Calculated properties

* V<sub>4</sub>C<sub>2</sub>SnPb in P-6m2, no. 187: SCAN+rVV10 (remark: doubtful: the average over energy may be far from the value at the Fermi level itself, and can even change the other way) mean density of states in a window of roughly ±0.2 eV centred on E<sub>F</sub> 0.571 states/eV per atom
* CoMo<sub>2</sub>Si<sub>2</sub> in C2/m, no. 12: DFT (PBEsol) mean density of states in a window of roughly ±0.2 eV centred on E<sub>F</sub> 0.717 states/eV per atom
* Au<sub>5</sub>Pt in P-62m, no. 189: DFT (PBEsol) mean density of states in a window of roughly ±0.2 eV centred on E<sub>F</sub> 0.333 states/eV per atom
* VRuCoPt in Pmmm, no. 47: DFT (LDA) mean density of states in a window of roughly ±0.2 eV centred on E<sub>F</sub> 0.699 states/eV per atom, ⟨v<sub>F</sub>⟩ 3.821 10⁵ m/s